Computed values

With r2SCAN, we obtain for a freestanding 0.33 nm thick membrane with (101) surface orientation, made of Pt₂Si (I4/mmm) (3 atomic layers, both faces Pt-terminated and cut 0.82 Å above the next Si layer, 300 K, current along [010], by projection on atomic spheres) a ballistic conductance projected onto layer 1 from the top (Pt), normalised to the total of 43.3 % and a ballistic conductance projected onto layer 2 from the top (Si), normalised to the total of 13.3 %.
With r2SCAN, we obtain for a freestanding 0.87 nm thick membrane with (111) surface orientation, made of TiSi₂ (Fddd) (with a the shortest axis and c the longest, 14 atomic layers, both faces Si-terminated and cut 0.28 Å above the next Si layer, with 4.4 N atoms/nm² adsorbed in an ordered layer on the top face, 300 K, current along [1-10], by projection on atomic spheres) a ballistic conductance projected onto layer 12 from the top (Si), normalised to the total of 3.3 %, a ballistic conductance projected onto layer 13 from the top (Si), normalised to the total of 5.0 % and a ballistic conductance projected onto layer 14 from the top (Si), normalised to the total of 3.4 %.
Calculations on a freestanding 1.86 nm thick membrane with (110) surface orientation, made of CoSi (P2₁3) (36 atomic layers, both faces Si-terminated and cut 0.58 Å above the next Co/Si layer, 300 K, current along [001], by projection on atomic spheres) with r2SCAN (remark: magnetic here, unlike the bulk, perhaps spuriously; functionals differ widely on its moments) yield a ballistic conductance projected onto layer 1 from the top (Si), normalised to the total of 1.0 %, a proportion of the total ballistic conductance G_bal on the Co and Si atoms of plane 2 from the top of 6.9 %, a ballistic conductance projected onto layer 3 from the top (Co), normalised to the total of 4.5 %, a ballistic conductance projected onto layer 4 from the top (Co), normalised to the total of 3.7 %, a proportion of the total ballistic conductance G_bal on the Co and Si atoms of plane 5 from the top of 4.7 % and a ballistic conductance projected onto layer 6 from the top (Si), normalised to the total of 0.4 %.